Computed values

Compound & Symmetry & System & Theory & Remark & Phonon-scattering resonance frequency f$_{res}$ [THz] \\
\hline
β-CSi & - & O on the C site (O$_{\mathrm{C}}$), net charge: +1, unpaired electrons: 1 & PBEsol (partly with r2SCAN force constants) + T-matrix & not checked against measurements; the defect's scattering is probably a little low; a weak resonance can come from the cell's size; leaves out scattering by the defect's spin or reorientation & 5.5 \\
C & Fd$\bar{3}$m, cubic & substitutional Ba impurity (Ba$_{\mathrm{C}}$), zero net charge & r2SCAN + T-matrix & not checked against measurements & 5.4 \\
cubic BAs & F-43m & interstitial N, charge +1 & r2SCAN + T-matrix & not checked against measurements; rough, as an atom is too loosely held to be harmonic & 2.9 \\
diamond-cubic Ge & Fd$\bar{3}$m, cubic & substitutional In impurity (In$_{\mathrm{Ge}}$), charge state -1 & PBEsol (partly with r2SCAN force constants) + T-matrix & not checked against measurements; the host's gap nearly or wholly closes in this functional & 1.6 \\